substrate-free ZrO2 film 8 cation layers thick, cut parallel to the (100) plane of the tetragonal P42/nmc crystal, Miller indices referred to a 3.6 × 3.6 × 5.2 Å cell, under -1.5% biaxial strain, clean surfaces / r2SCAN+rVV10 (remark: not checked against measurements; the film left that phase as it relaxed, and what it became depends on the search) / average bond length d_avg in cation layer 1 from the surface (mean of both sides of the slab): 2.109 Å / average bond length d_avg in cation layer 2 from the surface (mean of both sides of the slab): 2.139 Å / average bond length d_avg in cation layer 3 from the surface (mean of both sides of the slab): 2.122 Å / average bond length d_avg in cation layer 4 from the surface (mean of both sides of the slab): 2.133 Å
amorphous ternary oxide containing indium and zinc in a mole ratio of 1 to 2, O atom (neighbours Zn at 1.95 Å (which has 4 O), Zn at 1.97 Å (4 O), In at 2.19 Å (6 O), In at 2.30 Å (6 O); 2.44 Å from the defect) at interstitial H (charge 0; as H on metal; nearest metals Zn at 1.7 Å, In at 2.4 Å, Zn at 2.8 Å, In at 2.9 Å and Zn at 3.1 Å) / HSE06 on r2SCAN geometries (remark: a learned potential made the glass; the structure isn't a minimum in HSE06; this form is never the stable one in HSE06) / s-projected atomic spin population (PAW sphere): 0.005 electrons / on-site p spin magnetisation within the PAW radius: 0.160 electrons
ScRuSi in Pnma, r2SCAN structure, axes b < a < c / LAK / areal ballistic conductance for transport normal to the (111) plane: 0.600 ×10¹⁵ S/m²
individual Mo atom on a free-standing 1H-WS2 membrane with a hole of one W atom and the six S atoms bonded to it / r2SCAN+rVV10 (remark: this method missed its lab check; the empty opening is metastable) / depth of the deepest binding site below the free-atom energy (positive if bound): 6.75 eV / transition-state energy for penetration relative to the free atom: -6.41 eV / energy relative to bulk Mo at its deepest site: -0.76 eV / ΔETS for passing through the sheet (ref. bulk Mo): -0.42 eV / most favorable site energy, adatom on the perfect sheet as reference: -5.94 eV / ETS for penetration vs. adatom on the pristine sheet: -5.60 eV
the reaction cyclo[CCHCHCHCHCHCHCH]* → CHCHCHCHCCHCHCH* on Al-terminated θ-CuAl2(001) / rev-vdW-DF2 (remark: the surface itself rearranges) / carbon–carbon distance in the transition structure (bond being broken): 2.35 Å / ν‡ (magnitude of the imaginary frequency, fixed slab): 124 cm^-1 / transition-state net Bader charge of the adsorbate: -3.79 e / ZPE correction to the forward barrier: -0.16 eV
amorphous SiO2 with one OH group to six Si (modelled as Si36O75H6), reaction Si-OH + NH3 → Si-NH2 + H2O of one molecule with one Si-OH bond, mean over 3 typical bonds / PBE0-D3(BJ) on r2SCAN+rVV10 geometries (remark: barely checked against measurements; the glass is a bond-switching model; probably about 0.2 eV too low, to judge by coupled cluster on molecules) / ΔE‡ (relative to the separated gas molecule and glass): 1.26 eV / activation energy Ea from the lowest-energy pre-reaction state at the bond: 1.60 eV
δ-Ni2Si(100) slab in which one Si atom 3.1 Å below the Ni-terminated surface is replaced by S, c > a > b cell setting / r2SCAN+rVV10 on rescaled rev-vdW-DF2 geometries (remark: the same calculation in rev-vdW-DF2 missed its lab check on pure metals) / E_seg (vs. equivalent site 3.5 Å deep, negative when this site is preferred): -0.07 eV
the sublimation 1/4 Zn4(C2H7N2)4(Et)4(s) → ZnC4H12N2(g) (C2H7N2 has SMILES CN(C)[NH-]), molecular crystal, space group P21/c, 4 formula units per primitive cell / PBE0-D4//rev-vdW-DF2 (remark: the same calculation in rev-vdW-DF2 missed its lab check on differences between like compounds) / electronic energy change on sublimation (no vibrational terms): 164.1 kJ mol⁻¹ / subl. enthalpy (298 K, ΔE_static − 2RT approximation): 159.2 kJ mol⁻¹